Simulation summary

r2SCAN ΔSCF on r2SCAN+rVV10 geometries run on bare, unpassivated amorphous InGaZnO4, surface Ga atom (bonded to 4 O, and to N of the adsorbate; 1.7 Å below the adsorbate-free surface's top heavy atom) beside intact adsorbed ZrCp(NMe2)3, adsorbed at an areal density of 0.86/nm² (remark: its lab check passed, but had no case like this; one small patch, and a learned potential made the glass; its calibration, in a metal, may not carry over; at best metastable, as a reacted form is lower) finished: core-level Ga 2p3/2 binding energy (from the vacuum level of the adsorbate-free surface, calibrated to one measured line) = 1122.79 eV
DD-r2SCAN run on alpha-quartz silica, substitutional Nb on the Si site (Nb_Si), total magnetic moment 0 μB for q = +1 and 1 μB for q = 0 finished: transition level above valence band (+1/0) = 6.17 eV, transition level below conduction band (+1/0) = 4.41 eV